First-principles data

[MS-B86bl] NiSe5SF2 [P1, triclinic]: calculated band gap = 1.03 eV
[HISS] L21 MnPd2In, +2% biaxial strain in the (001) plane: calculated band gap = 0.00 eV
[HSE06+D3(BJ)] Ti3SeTe5 [P3m1, trigonal], +1.5% shear strain between [1-100] and [11-20]: calculated band gap = 0.00 eV
[r2SCAN+SOC] PtCu3 [Pm-3m], +1.5% uniaxial strain along [110]: calculated band gap = 0.00 eV [experiment: unstrained PtCu3 (ordered L1_2, Pm-3m): band gap 0 eV (metallic, no gap)]
[HSE] Mg2MnN3 [P-1, triclinic], -2% uniaxial strain along [001] (remark: doubtful: the k-points may have missed a band edge, or a crossing of bands): calculated band gap = 2.09 eV
[PBEsol+DMFT] LaPd3B [Pm-3m]: calculated band gap = 0.00 eV
[rev-vdW-DF2] ScBr2I [C2/m, monoclinic], +2.4% biaxial strain in the (001) plane, other dimensions held: calculated band gap = 2.35 eV
[evGW0@r2SCAN] ZnH12TeO9 [R3, rhombohedral]: calculated band gap = 6.90 eV